Task: estimate the DD-RSH-CAM result for a potassium-on-strontium antisite defect in tetragonal K2SrP4O12 [I-4] (remark: further charges may be stable).
Answer: transition level ε(0/-) measured from the VBM 2.81 eV and transition level ε(0/-) measured down from the CBM 7.90 eV

Q: What does DFT (r2SCAN) give for monoclinic Ba3Fe2PtO9 [C2/m]?
A: The average volume per atom is 12.7 Å³ per atom.

Task: estimate the r²SCAN+U on a learned potential's paths result for interstitial sodium (Na(i)) diffusion in trigonal Na14Mn2O9 [P-3] (ion charge: 1, path: the easiest).
Answer: barrier height for migration 0.67 eV

Q: What does r²SCAN with HSE06 band edges give for fluorine on the sulfur site in tetragonal LiAg2PS4 [I-42m] (at the chemical potential limit most favorable to the defect)?
A: The formation energy (EF = Eg/2) is 1.82 eV.